DFT results

## stannite Cu2ZnSiTe4 in I-42m, interstitial Co
r²SCAN+rVV10, against HSE06's band edges results
defect's donor level, below the conduction-band bottom: 0.42 eV
defect's deepest level, from the nearer band edge: 0.42 eV

## wurtzite GaN in P63mc, Mn on Ga's site
r²SCAN, against HSE06's band edges results
defect's donor level, below the conduction-band bottom: 1.84 eV
defect's acceptor level, above the valence-band top: 2.10 eV
defect's deepest level, from the nearer band edge: 1.36 eV

## HfSr₂O₄ in P4₂/ncm, #138, In at the Sr position
r²SCAN, against HSE06's band edges results
defect's donor level, below the conduction-band bottom: 2.15 eV
defect's acceptor level, above the valence-band top: 3.27 eV
defect's deepest level, from the nearer band edge: 2.15 eV
peak of the defect's emission: 1.73 eV
defect's classical barrier to capture: 0.50 eV

## Ag₂ZnC₂O₆ in R3̄, #148, P at the O position
r²SCAN, against HSE06's band edges results
defect's donor level, below the conduction-band bottom: 1.70 eV
defect's acceptor level, above the valence-band top: 2.22 eV
defect's deepest level, from the nearer band edge: 1.43 eV

## MgZrO3 in R3c, interstitial N
r²SCAN, against HSE06's band edges results
defect's donor level, below the conduction-band bottom: 4.03 eV
defect's acceptor level, above the valence-band top: 3.32 eV
defect's deepest level, from the nearer band edge: 3.14 eV

## WY₂O₆ in P2/c, #13, vanadium at the Y position
r²SCAN, against HSE06's band edges results
defect's donor level, below the conduction-band bottom: 2.15 eV
defect's acceptor level, above the valence-band top: 3.91 eV
defect's deepest level, from the nearer band edge: 2.26 eV

## vysotskite (PdS) in P4₂/m, #84, Os at the Pd position
r²SCAN, against HSE06's band edges results
defect's donor level, below the conduction-band bottom: 0.41 eV
defect's deepest level, from the nearer band edge: 0.41 eV

## ordered Hf₀.₅Zr₀.₅O₂ in P4̄m2, #115, Y at the Zr position
r²SCAN, against HSE06's band edges results
defect's donor level, below the conduction-band bottom: 4.86 eV
defect's acceptor level, above the valence-band top: 1.10 eV
defect's deepest level, from the nearer band edge: 1.10 eV

## ordered In₀.₇₅Al₀.₂₅As in P4̄3m, #215, Pd at the Al position
r²SCAN+rVV10, against HSE06's band edges results
defect's donor level, below the conduction-band bottom: 0.67 eV
defect's acceptor level, above the valence-band top: 0.63 eV
defect's deepest level, from the nearer band edge: 0.40 eV
peak of the defect's emission: 0.50 eV
defect's classical barrier to capture: 0.48 eV

## Ga₇BN₈ in Cm, #8, Mn at the Ga position
r²SCAN, against HSE06's band edges results
defect's donor level, below the conduction-band bottom: 2.23 eV
defect's acceptor level, above the valence-band top: 2.07 eV
defect's deepest level, from the nearer band edge: 1.32 eV

## ordered Hg₀.₂Cd₀.₈S in R3m, #160, Ag at the Hg position
r²SCAN, against HSE06's band edges results
defect's donor level, below the conduction-band bottom: 1.39 eV
defect's acceptor level, above the valence-band top: 0.64 eV
defect's deepest level, from the nearer band edge: 0.64 eV

## Hg₂AgBS₄ in Pmn2₁, #31, Li at the Hg position
r²SCAN, against HSE06's band edges results
defect's donor level, below the conduction-band bottom: 1.34 eV
defect's acceptor level, above the valence-band top: 0.30 eV
defect's deepest level, from the nearer band edge: 0.30 eV

## δ′-SrSiO₃ in P2₁/c, #14, interstitial P atom
r²SCAN, against HSE06's band edges results
defect's donor level, below the conduction-band bottom: 3.06 eV
defect's acceptor level, above the valence-band top: 4.25 eV
defect's deepest level, from the nearer band edge: 3.21 eV

## Zn4V2O9 in P21, Zr on V's site
r²SCAN, against HSE06's band edges results
defect's donor level, below the conduction-band bottom: 3.06 eV
defect's acceptor level, above the valence-band top: 0.94 eV
defect's deepest level, from the nearer band edge: 0.94 eV

## ordered Sb₂Se₂.₂₅S₀.₇₅ in P1̄, #2, interstitial Co atom
r²SCAN+rVV10, against HSE06's band edges results
defect's donor level, below the conduction-band bottom: 0.64 eV
defect's acceptor level, above the valence-band top: 1.13 eV
defect's deepest level, from the nearer band edge: 0.64 eV

## GaAlAsP in R3m, Al vacancy
r²SCAN, against HSE06's band edges results
defect's donor level, below the conduction-band bottom: 1.36 eV
defect's acceptor level, above the valence-band top: 0.74 eV
defect's deepest level, from the nearer band edge: 0.97 eV

## Te₂SeO₇ in Pmn2₁, #31, Cu at the Te position
r²SCAN+rVV10, against HSE06's band edges results
defect's donor level, below the conduction-band bottom: 3.73 eV
defect's acceptor level, above the valence-band top: 0.82 eV
defect's deepest level, from the nearer band edge: 2.05 eV
peak of the defect's emission: 2.03 eV
defect's classical barrier to capture: 1.24 eV

## langasite-type SnGa₅La₃O₁₄, interstitial Cu atom
r²SCAN, against HSE06's band edges results
defect's donor level, below the conduction-band bottom: 0.89 eV
defect's deepest level, from the nearer band edge: 2.15 eV
defect's acceptor level, above the valence-band top: 4.29 eV

## AgCu3In4Te8 in P1, interstitial Br
r²SCAN+rVV10, against HSE06's band edges results
defect's donor level, below the conduction-band bottom: 0.42 eV
defect's acceptor level, above the valence-band top: 0.57 eV
defect's deepest level, from the nearer band edge: 0.42 eV

## scheelite-type VYO₄, Co at the vanadium position
r²SCAN, against HSE06's band edges results
defect's donor level, below the conduction-band bottom: 3.52 eV
defect's acceptor level, above the valence-band top: 1.64 eV
defect's deepest level, from the nearer band edge: 1.64 eV

## AlHg₂CuSe₄ in I4̄, #82, interstitial H atom
a hydrogen-like model (on r²SCAN's band mass) results
remark: a hydrogen-like estimate
defect's donor level, below the conduction-band bottom: 0.00 eV
defect's deepest level, from the nearer band edge: 0.00 eV

## α-W₂ZrO₈, interstitial Na atom
r²SCAN, against HSE06's band edges results
defect's donor level, below the conduction-band bottom: 1.04 eV
defect's deepest level, from the nearer band edge: 1.04 eV

## Sr2Hf3O8 in C2/m, interstitial Ni
r²SCAN, against HSE06's band edges results
defect's donor level, below the conduction-band bottom: 2.11 eV
defect's deepest level, from the nearer band edge: 2.73 eV

## MoN₂ in P6̄m2, #187, I at the N position
r²SCAN, against HSE06's band edges results
defect's donor level, below the conduction-band bottom: 0.38 eV
defect's deepest level, from the nearer band edge: 0.48 eV

## pyrochlore Sc₂Si₂O₇ in Fd3̄m, #227, interstitial As atom
r²SCAN, against HSE06's band edges results
defect's donor level, below the conduction-band bottom: 1.25 eV
defect's acceptor level, above the valence-band top: 4.42 eV
defect's deepest level, from the nearer band edge: 2.58 eV

## Y₂Si₂O₇ in P2₁/m, #11, interstitial Ni atom
r²SCAN, against HSE06's band edges results
defect's donor level, below the conduction-band bottom: 2.76 eV
defect's acceptor level, above the valence-band top: 5.73 eV
defect's deepest level, from the nearer band edge: 3.06 eV

## 9R perovskite BaSiO₃, interstitial Cu atom
r²SCAN, against HSE06's band edges results
defect's donor level, below the conduction-band bottom: 1.56 eV
defect's acceptor level, above the valence-band top: 3.75 eV
defect's deepest level, from the nearer band edge: 1.56 eV

## Ag2S3 in Fdd2, Bi on S's site
r²SCAN+rVV10, against HSE06's band edges results
defect's donor level, below the conduction-band bottom: 1.55 eV
defect's acceptor level, above the valence-band top: 0.48 eV
defect's deepest level, from the nearer band edge: 0.48 eV
peak of the defect's emission: 1.08 eV
defect's classical barrier to capture: 1.86 eV

## Ag2CuPS4 in I-4, interstitial Zn
r²SCAN, against HSE06's band edges results
defect's donor level, below the conduction-band bottom: 1.10 eV
defect's deepest level, from the nearer band edge: 1.10 eV

## ZnBeSi2N4 in I-4, interstitial S
r²SCAN, against HSE06's band edges results
defect's donor level, below the conduction-band bottom: 2.49 eV
defect's deepest level, from the nearer band edge: 2.29 eV

## BiY₃O₆ in R3̄, #148, Ag at the Bi position
r²SCAN, against HSE06's band edges results
defect's donor level, below the conduction-band bottom: 3.03 eV
defect's acceptor level, above the valence-band top: 0.89 eV
defect's deepest level, from the nearer band edge: 0.89 eV

## BeCd₃Se₄ in P4̄3m, #215, Tl at the Cd position
r²SCAN+rVV10, against HSE06's band edges results
defect's donor level, below the conduction-band bottom: 0.68 eV
defect's deepest level, from the nearer band edge: 0.68 eV